DFT results

## ordered Sc0.4In0.4Ga0.2N (Cm, monoclinic), sulfur replacing nitrogen (site 4 of 5), 1 in every 15 substituted
SevenNet-0 (machine-learned potential) results
substitution energy: 0.60 eV

## In6P3SbAs2 (P31m, trigonal), carbon replacing phosphorus, 1 in every 9 substituted
MACE-MPA-0 (machine-learned potential) results
substitution energy: 2.82 eV

## ordered Ga0.5Al0.5N (Cm, monoclinic), zinc replacing aluminum (site 1 of 3), 1 in every 9 substituted
PBEsol results
substitution energy: 4.41 eV

## Al8As7Bi (Pmm2, orthorhombic), gallium replacing aluminum (site 4 of 6), 1 in every 16 substituted
PBEsol results
substitution energy: 0.28 eV

## ordered Mg0.5Zn0.5O (Pmn21, orthorhombic), silver replacing zinc, doped at 1 in 8, biaxially strained by +1% in the (001) plane (tetragonal {100})
PBEsol results
substitution energy: 3.91 eV

## ordered W0.5Mo0.5Te2 (P-6m2, hexagonal), bismuth replacing tellurium (next to 3 W), 1 in every 16 substituted
LDA results
remark: doubtful: it includes the strain energy of another functional's geometry
substitution energy: 1.54 eV

## SnSi4Ge5 (I-4), Ga substituting for Si, 1 in 12
revPBE results
remark: doubtful: it includes the strain energy of another functional's geometry
substitution energy: 0.24 eV

## Sn2PtSe6 (P-3m1), Hf substituting for Sn, 1 in 8
PBE+D3(BJ) results
remark: doubtful
substitution energy: -2.52 eV

## B1 strontium sulphide, phosphorus replacing sulfur, 1 in every 27 substituted
r2SCAN+D3(BJ) results
remark: doubtful: it includes the strain energy of another functional's geometry
substitution energy: 3.97 eV

## ScGaAlN3 (I4mm, tetragonal), mercury replacing aluminum, -2% (001) epitaxial strain, dopant fraction 1/5
MACE-MPA-0 (machine-learned potential) results
remark: doubtful: it relaxed to a cell whose proportions differ from the given one's by over 8%
substitution energy: 5.13 eV

## anatase-type ZrO2 (I41/amd), La substituting for Zr, 1 in 18
r2SCAN results
substitution energy: 4.19 eV

## ordered ZnS0.5Te0.5 (R3m, rhombohedral), selenium replacing sulfur, 1 in every 7 substituted
LDA results
remark: doubtful: it includes the strain energy of another functional's geometry
substitution energy: 0.25 eV